First-principles data

Crystal; Space group; System; Functional; Remark; Result
Ti2VCN2; I4/mmm; (001) surface; r2SCAN; -; work function Φ 3.0 eV
tetragonal Ni₂TlS₂; #139; -; r2SCAN; -; formation energy per atom -0.4 eV atom⁻¹
Mg6Ni16As7; Fm-3m; -; r2SCAN; -; volume 13 Å³/atom
Mg7Ge9O24; P2; -; HSE06; -; calculated E_g 2.7 eV
Zn15RhTe16; I-42m; -; r²SCAN+rVV10; -; volume 28 Å³/atom
tetragonal ZnHgGe₂P₄; #82; -; r²SCAN+rVV10; -; magnetization M 0.0 μB per atom
Ta52SiSe26; P4; -; r²SCAN+D4; -; magnetization M 0.0 μB per atom
monoclinic Zn₅Cd₂Cu₂GeS₁₀; #5; -; r²SCAN+rVV10; -; calculated E_g 1.2 eV
tetragonal TaMg₂LaN₄; #121; -; r2SCAN; -; "modulus of rigidity (G) 53 GPa; Young's modulus 139 GPa"
monoclinic Sn₄Au₄Hf₃; #8; neutral Sn-site vacancy (V_Sn); r2SCAN; -; M_tot(with vacancy) − M_tot(pristine) 0.00 μ_B
WSi2N4; P-6m2; -; r2SCAN; -; volume 11 Å³/atom
Ni13In9; P-3m1; -; r2SCAN; -; "modulus of rigidity (G) 54 GPa; Young's modulus 145 GPa"
orthorhombic CsBO₂ (cesium metaborate); #62; -; HSE06; -; calculated minimum direct energy gap 5.48 eV
Sc2Fe3Co; R-3m; -; r2SCAN; -; magnetization M 1.1 μB per atom
orthorhombic ZnCu₂LaSr₂Si₃; #63; -; LDA; -; incompressibility 75 GPa
Na2IrN; P3112; -; r2SCAN; -; magnetization M 0.0 μB per atom
CuHg2GaS4; I-4; -; r2SCAN; -; formation energy per atom -0.5 eV atom⁻¹
trigonal AlBe₂Ir₃; #164; -; r2SCAN; -; formation energy per atom -0.7 eV atom⁻¹
tetragonal Ba₃B₁₄; #123; -; r²SCAN+rVV10; -; incompressibility 86 GPa
monoclinic ThP₂O₇ (thorium pyrophosphate); #4; -; r2SCAN; -; "electron self-trapping energy 1.29 eV; separation between the self-trapped electron level and the bottom of the conduction band 2.60 eV; Th-centered electron polaron level depth 2.60 eV"
triclinic Nb₅BiNa₆F₃₆(001) surface; #1; -; band alignment in G0W0 (on r²SCAN's bands); from the mean of two unlike faces; "G₀W₀ ionisation potential (IP) 13.17 eV; depth of the G0W0 conduction band minimum below the vacuum level at the most stable surface 5.81 eV"
rhombohedral Ca₃GeO; #166; H at an interstitial site (Hᵢ); the study of a defect (r²SCAN, against HSE06's band edges); -; formation energy of the defect with the Fermi level at mid-gap, under growth conditions that favour it 0.78 eV
tetragonal Mg₇PbAg₁₆Ge₈Se₃₂; #81; -; HSEsol; -; volume 25 Å³/atom
Sr5Rh6Ga6; Im-3m; (100) surface; r2SCAN; -; γ_surf 1.0 J m-2
monoclinic Ga₇P₇H₃Cl₃; #8; -; r²SCAN+rVV10; -; volume 20 Å³/atom
CaY7Ag2Si6As4; R3m; neutral Y vacancy; r2SCAN; -; M_tot(with vacancy) − M_tot(pristine) 0.00 μ_B
SrCaCeIrO6; P21; -; r²SCAN+U; -; calculated minimum direct energy gap 0.17 eV
BaNi5Ga3; P-6m2; (0001) surface, no spin; r2SCAN; -; work function Φ 1.8 eV
Hf5Pt2Cu3In3Sn2; Cm; neutral Cu vacancy; r2SCAN; -; M_tot(with vacancy) − M_tot(pristine) 0.00 μ_B
Bi3Sb3F22; P1; -; derived from HSE06, and from the study of self-trapping (r²SCAN+rVV10, with the carrier's self-interaction removed), with any spin-orbit correction; -; calculated self-trapped electron level above the VBM (any SOC correction included in the gap) 1.44 eV
orthorhombic InMo₅B₅; #65; -; r2SCAN; -; incompressibility 239 GPa
CsAgTe; P-1; -; HSE06; -; "calculated minimum direct energy gap 2.08 eV; calculated band gap including spin-orbit coupling 1.90 eV"